* the reaction HI* → H* + I* on Al/Rh-terminated RhAl(110) precovered with 4.9 I per nm², 1.01 nm² cell: optB88-vdW//rev-vdW-DF2 (remark: the same calculation in rev-vdW-DF2 missed its lab check on clean surfaces' barriers; a lower path, on which other bonds change too, may exist) activation barrier for the back reaction starting from separately adsorbed products 1.46 eV, Ea,app (from the gas-phase reactant) 0.05 eV